AlAu3 (No. 71)
functional: WC
N(E) within ~0.2 eV of E_F: 0.237 states/eV per atom
mean carrier speed at the Fermi energy: 9.197 10⁵ m/s

hexagonal SnMn3 (No. 194)
functional: r²SCAN
N(E) within ~0.2 eV of E_F: 0.790 states/eV per atom
spin polarisation near the Fermi level: -52.90 %
G_H: 54.52 GPa
VRH Young's modulus: 124.7 GPa
C11: 117.3 GPa
C12: 21.03 GPa

Al2Hf6C (No. 225)
functional: MS1
N(E) within ~0.2 eV of E_F: 1.202 states/eV per atom

α-tantalum hemicarbide, strained +3.38% in shear between [1-100] and [0001]
functional: LDA
remark: doubtful: the k-mesh, or the interpolation on it, may be too coarse
N(E) within ~0.2 eV of E_F: 0.264 states/eV per atom

Rh2Ga2Sn (P-3m1)
functional: r²SCAN
N(E) within ~0.2 eV of E_F: 0.470 states/eV per atom
G_H: 43.97 GPa
VRH Young's modulus: 119.6 GPa
C11: 208.9 GPa
C12: 92.09 GPa
C13: 107.4 GPa

Sn2Zn2SrCa (No. 164)
functional: LAK
N(E) within ~0.2 eV of E_F: 0.176 states/eV per atom

CoIrMo (No. 11)
functional: GGA-PBEsol
N(E) within ~0.2 eV of E_F: 0.887 states/eV per atom
G_H: 152.7 GPa
VRH Young's modulus: 395.2 GPa
Hill-averaged Poisson ratio: 0.294
polycrystalline longitudinal sound velocity: 5.967 km s⁻¹
polycrystalline shear wave velocity: 3.224 km s⁻¹

In3Pd4 (No. 139)
functional: GGA-PBEsol
N(E) within ~0.2 eV of E_F: 0.412 states/eV per atom

Ag4Au5Sb (No. 156)
functional: HSE06
N(E) within ~0.2 eV of E_F: 0.219 states/eV per atom

Au3Zr (No. 59), under biaxial strain of +3% in the (010) plane
functional: rev-vdW-DF2
N(E) within ~0.2 eV of E_F: 0.545 states/eV per atom

Ga2ZnMg6 (No. 189)
functional: MS2
N(E) within ~0.2 eV of E_F: 0.456 states/eV per atom

Pt2LaP (No. 65)
functional: r²SCAN
N(E) within ~0.2 eV of E_F: 0.518 states/eV per atom

Pd3SrB (No. 74), constrained to the SrNi3B lattice
functional: GGA-PBEsol
N(E) within ~0.2 eV of E_F: 0.278 states/eV per atom

FeNi2Ga (P4/mmm), at 7.5 GPa
functional: r²SCAN
N(E) within ~0.2 eV of E_F: 0.523 states/eV per atom
mean carrier speed at the Fermi energy: 3.632 10⁵ m/s
spin polarisation near the Fermi level: -33.70 %
largest atomic spin magnetic moment: 2.913 Bohr magnetons

MnMgSi (No. 129), uniaxially strained by -1.2% along [001]
functional: rVV10
N(E) within ~0.2 eV of E_F: 0.562 states/eV per atom
spin polarisation near the Fermi level: -12.39 %
largest atomic spin magnetic moment: 1.791 Bohr magnetons
magnetocrystalline anisotropy energy (MAE, easy axis positive): 0.076 meV/atom
volumetric magnetocrystalline anisotropy K_mc (positive for easy axis, negative for easy plane): 0.792 MJ/m³
orbital magnetic moment of the most magnetic element: 0.032 Bohr magnetons

VPdS2 (P-6m2)
functional: HSE06
N(E) within ~0.2 eV of E_F: 0.332 states/eV per atom
mean carrier speed at the Fermi energy: 4.580 10⁵ m/s
G_H: 61.85 GPa
VRH Young's modulus: 159.3 GPa
C11: 184.5 GPa
C12: 59.51 GPa